Calculated properties

rev-vdW-DF2//r2SCAN+rVV10 predicts that the reaction Cl(g) → Cl(surface) on initially clean Mo(110) after adsorption of 7.2 Cl atoms per nm² (cell area 0.84 nm²) (remark: r2SCAN+rVV10 missed its lab check) has a mean reaction energy (from zero up to this coverage) of -4.30 eV.
RPBE//rev-vdW-DF2 gives the reaction Cu(acac)2* → Cu(CH3C(O)CHC(CH2)O)(acac)* + H* on Al-terminated θ-CuAl2(001) precovered with 1.1 acac per nm² (1.83 nm² cell, acac: acetylacetonate) (remark: it may split as it lands) an activation barrier from the adsorbed reactant of 1.10 eV.
r2SCAN ΔSCF gives the O self-interstitial paired with a H interstitial (O_i–H_i) in monoclinic IGZO (space group P2/m) (Ga and Zn ordered in rows, charge +1, on the O site with 1 Ga at 1.94 Å and 3 In at 2.21 to 2.23 Å, atom: Zn with 4 O at 1.91 to 1.99 Å, 3.6 Å from the defect) (remark: such values missed their lab check, which had only other elements) a core-level Zn 2p binding-energy shift (relative to the perfect crystal) of 0.59 eV, an initial-state part of the Zn 2p shift (relative to the perfect crystal) of 0.65 eV and a final-state (screening) part of the Zn 2p shift (relative to the perfect crystal) of -0.06 eV.
ωB97X-D3(BJ) predicts that the transition state of the gas-phase reaction MoO2Br2 + Si(OH)(NH2)3 → MoO2(OSi(NH2)3)Br + HBr (singlet path; second reactant: a molecular model of a silanol on nitride; surface modeled: silicon nitride) (remark: another of the model's groups binds in the highest saddle, which may lie too low) has a Mo-Br distance (breaking bond) of 3.41 Å, a Mo-Br Mayer bond order (breaking bond) of 0.20, a H-O distance (breaking bond) of 1.34 Å, a H-O Mayer bond order (breaking bond) of 0.25, a Mo-O distance (forming bond) of 2.10 Å and a Mo-O Mayer bond order (forming bond) of 0.53.
PBE0-D3(BJ)//ωB97X-D3(BJ) gives the gas-phase dissociative ionization e⁻ + tBu → CMe2 + CH3⁺ + 2 e⁻ (parent molecule: tert-butyl radical) (remark: not checked against measurements; a ground state's spin is unsure) a thermochemical threshold energy at 0 K of 14.21 eV.
r2SCAN gives an O monovacancy paired with a substitutional F impurity at the O site (VO–FO) in m-hafnium oxide (O sites: CN = 3 to Hf, d_avg = 2.08 Å, and CN = 3 to Hf, d_avg = 2.08 Å, M = 1 μB (q = +2), 0 μB (q = +1), metastable at q = +1) (remark: the pair isn't bound at some charges; such energies were too low in their lab check) a vertical emission energy if radiative (electron capture at charge +2) of 0.45 eV and a vertical photoionization energy (electron release from charge +1) of 2.42 eV.
a mean-field microkinetic model on r2SCAN+rVV10//rev-vdW-DF2 (worse than guessing on published processes) predicts that thermal ALD of IrSi on Si-terminated IrSi(011) (axes b < a < c) from Ir(acac)3, then Si2Cl6, then H2 (doses: 10 Pa for 2 s then 100 Pa for 10 s then 100 Pa for 10 s, with 5 s purges, acac: acetylacetonate) (remark: this model missed its lab check; growth from the precursor alone may be false; the model has no sink for the precursor's carbon, so any that stays limits growth; no growth of IrSi, with solid SiO2 favoured; that may be false, as this functional puts deposition too far uphill; not yet steady) has a net Ir growth per cycle (200 °C) of 0.019 atoms/nm² and a net Si growth per cycle (200 °C) of 0.00 atoms/nm².
ωB97M-V/SMD//B3LYP-D4 with no outer waters gives the aqueous conversion of [MoF(OH)5]²⁻ (octahedral, triplet) to [MoOF(OH)3]²⁻ (trigonal bipyramidal, singlet) (liquid water as the balancing species) (remark: not checked against measurements) a standard Gibbs energy change at 25 °C of 16.9 kJ/mol.
HSE06 gives F on O's site next to a vacancy of Si in α-quartz SiO2 (space group P3221) (charge 0, spin 1/2, about C1 symmetry, nucleus: O with 2 Si at 1.61 to 1.62 Å, 2.52 Å from the atom with the most spin) an isotropic ¹⁷O hyperfine coupling a of -2.97 MHz, an axial ¹⁷O hyperfine coupling b (A∥ = a + 2b) of -10.3 MHz, a quadrupole coupling eQVzz/h of ¹⁷O of -5.08 MHz, a field-gradient asymmetry η of 0.46, a net spin on the atom (in its Voronoi cell) of 0.053 electrons and a net s spin on the atom (in its PAW sphere) of 0.001 electrons.
HSEsol gives a substitutional B impurity at the Si site (BSi) in 4H-silicon carbide (most stable configuration of each charge state) (remark: not checked against measurements) a transition level above valence band (0/-1) of 0.26 eV, a pressure coefficient of the transition level's height above the valence band (0/-1) of -10 meV/GPa and a pressure coefficient of the transition level's depth below the conduction band (0/-1) of 12 meV/GPa. Experiment gives SiC (4H, P63mc) a defect level above the valence band of 0.35 eV (for B, acceptor, Si site).
PBEsol predicts that [1-210](20-25) STGB of hcp Ru (remark: the same calculation in r2SCAN missed its lab check) has a grain boundary energy of 1.659 J/m².
ωB97M-V/SMD//B3LYP-D4 with 12 explicit outer waters predicts that the aqueous half-reaction [Sb(OH)4(H2O)2]⁺ + 2 H⁺ + 2 e⁻ ⇌ [Sb(OH)2(H2O)2]⁺ + 2 H2O (remark: the method's mean absolute error on like measurements is 0.19 V) has a standard reduction potential vs SHE of 0.64 V.